NbNiAs (Pnma, #62), geometry optimized at the r²SCAN level, axis convention b < a < c by r2SCAN + Boltzmann transport with a constant mean free path (remark: this method missed its lab check; the bands' parts of the mean Hall coefficient nearly cancel, so unequal scattering could change even its sign) → apparent carrier density 1/(e·abs(⟨R_H⟩)) at 295 K 0.385 ×10²² cm⁻³, carrier Hall mobility normalised to a mean free path of 1 nm at 295 K 3.39 cm2/V·s
bare TiN(100), reaction Ru(EtCp)2 → C14H17Ru* + H* (by C-H scission, on the surface's metal atoms; Ru(EtCp)2 = bis(ethylcyclopentadienyl)ruthenium) at a full inhibitor layer of butanal (bound by butanal → C4H7O* + ½ H2; 5.6 per nm²), less one molecule per cell,, 1.78 nm² cell by r2SCAN+rVV10 (remark: an unconfirmed saddle) → d_TS(C–H), reacting atoms 1.81 Å, d_TS(H–Ti), reacting atoms 2.06 Å, d_TS(C–Ti), reacting atoms 2.26 Å
reaction CF3C(O)2CHC(CF3)O* → hfac* + O* on Rh(211), hfac: hexafluoroacetylacetonate by harmonic transition-state theory on optB88-vdW//rev-vdW-DF2 (remark: the same calculation in rev-vdW-DF2 missed its lab check on barriers) → log10 of the forward rate coefficient in s⁻¹ at 200 °C 10.3, log10 of the forward rate coefficient in s⁻¹ at 300 °C 11.0, log10 of the forward rate coefficient in s⁻¹ at 400 °C 11.4, common logarithm of the rate constant of the back reaction in s⁻¹ per site, at 300 °C and unit coverages 2.4
Er-substituted wurtzite AlN (41.7% cation-site substitution), zero stress, single Al28Er20N48 SQS, homogeneous polarization switching via the nonpolar h-BN-like phase by HSE06 on r2SCAN+rVV10 geometries (remark: not checked against measurements) → energy barrier for polarization reversal 154.1 meV per formula unit
cubic BAs, point defect C_B, neutral charge state with 1 unpaired electron by PBEsol (partly with r2SCAN force constants) + T-matrix and Boltzmann transport (remark: the same calculation in r2SCAN missed its lab check; leaves out scattering by the defect's spin or reorientation; rough, as its electronic state depends on the k-points; sensitive to a small gap between the defect's levels) → defect density required to reduce the lattice thermal conductivity by 10% at room temperature 1.6e+18 cm^-3, defect density required to reduce the lattice thermal conductivity by 50% at room temperature 1.7e+19 cm^-3
Y surface vacancy on CrB-structured YSi(010) with Y termination, unreconstructed surface, lowest-energy termination by r²SCAN (remark: not checked against measurements; uses lower magnetic states in which it wasn't relaxed; this ideal face wouldn't be stable in equilibrium) → effective attempt frequency ν* (Vineyard) for migration across [001] 20 THz, magnitude of the imaginary frequency at the saddle point, across [001] 2.1 THz
the reaction Ta(NH3)I5* → Ta(NH3)I4* + I* on N-terminated ε-TaN(10-11) by optB88-vdW//rev-vdW-DF2 (remark: the same calculation in rev-vdW-DF2 missed its lab check) → intrinsic activation energy of the surface step, from the adsorbed reactant 0.02 eV
Al1 Rh1 (Pm-3m, no. 221), rhodium-site chlorine by RPBE + defect scattering theory (remark: not checked against measurements) → residual resistivity per atomic percent in the dilute limit 44.8 μΩ cm per at.%
clean Si(100)-p(2×2) surface with asymmetric dimers, Cl atom (in Cl2Sn; bonded to Sn, and to Si of the surface; one of 2 alike) of reacted SnCl4 (split into Cl2Sn (on Si) and 2 × Cl (on Si)), adsorbed at an areal density of 0.85/nm² by PBEsol ΔSCF on r2SCAN+rVV10 geometries (remark: not checked against measurements; other products may be lower) → Cl 2p3/2 BE shift (reference: Cl attached to Sn in SnCl4 vapor) -2.08 eV
Al,Ti-codoped polar orthorhombic (Pca2_1) HfO2 with Al on 12.5% and Ti on 6.25% of the cation sites and compensating vacancies on 3.12% of the O sites, cell relaxed to zero stress, single Hf26Al4Ti2O62 SQS, lowest-energy polarization inversion path found with no imposed uniformity, 32 f.u. by r2SCAN+rVV10 (remark: not checked against measurements; the polar phase is strongly distorted; the path passes a structure below both polar states) → energy barrier for polarization reversal 7.2 meV per formula unit
third transition state in the aqueous cleavage of the Si-O bond of SiF3-OSi(OH)2F (a cluster model of SiO2) by water (helped by H3PO4), 3 further explicit waters, etchant at 1 mol/L, associative path; at this point: Si-O breaks and H transfer by B3LYP-D4/C-PCM → Si–O(leaving group) distance 2.148 Å, imaginary frequency (absolute value) 116 cm-1
amorphous HfO2 film surface with an areal OH density of 6.7/nm², tetrakis(tert-butoxo)hafnium adsorbed on a full inhibitor layer of acetic acid (bound by AcOH + OH* → C2H3O2* + H2O; 6.7 per nm²), less one molecule per cell,, supercell area of 1.19 nm² by transition-state theory on r2SCAN+rVV10 (remark: not checked against measurements; crowded by its periodic images; one patch of a glass that a learned potential made; with estimated vibrations) → molecular desorption activation energy from the local Arrhenius slope at 250 °C 1.12 eV, log₁₀ of the Arrhenius prefactor for desorption of the intact molecule, in s⁻¹, at 250 °C 22.2, log10 k_des (k_des in s⁻¹) for desorption of the intact molecule at 150 °C 8.9, log10 k_des (k_des in s⁻¹) for desorption of the intact molecule at 250 °C 11.4
4H-SiC (P6_3mc, #186), V_Si–F_C complex, 4H polytype, charge +1, spin 1, on the hexagonal site of Si and the quasi-cubic site of C, about Cs symmetry, nucleus: Si with 4 C at 1.83 to 1.91 Å, 1.83 Å from the atom with the most spin, mean of 2 alike, the higher in isotropic coupling's size of 2 such by DD-PBE0 on HSE06 geometries → net unpaired spin inside the atomic Voronoi polyhedron 0.004 electrons
InGaZnO4 quenched into the amorphous state at 3 K ps⁻¹, O atom (bonded to 3 Ga; 3.09 Å from the defect) at an O vacancy holding one H (charge -1; as H on metal; the missing O was bonded to 2 In, 1 Ga and 1 Zn; nearest metals In at 1.3 Å, In at 2.1 Å, Ga at 2.3 Å, Zn at 2.7 Å and Ga at 3.4 Å) by LAK on r2SCAN geometries (remark: such values missed their lab check; a learned potential made the glass; metals trap two of the electrons, and in HSE06 such forms are almost never as stable as charge +1) → C_Q (e²qQ/h) of ¹⁷O 3.46 MHz
amorphous indium gallium zinc oxide with an atomic ratio of In:Ga:Zn = 1:1:2, O atom (bonded to 2 In and 1 Zn; 3.61 Å from the defect) at an O vacancy (charge 0; the missing O was bonded to 1 Ga and 2 Zn; nearest metals Ga at 1.5 Å, Zn at 1.6 Å, Zn at 1.7 Å, Zn at 3.2 Å and Ga at 3.3 Å) by LAK on r2SCAN geometries (remark: such values missed their lab check; a learned potential made the glass) → C_Q (e²qQ/h) of ¹⁷O 4.86 MHz
gas-phase dissociative ionization e⁻ + Ga(C5Me5) → Ga⁺ + C5Me5 + 2 e⁻ by PBE0-D3(BJ)//ωB97X-D3(BJ) (remark: not checked against measurements) → E_th (thermochemical, 0 K) 9.33 eV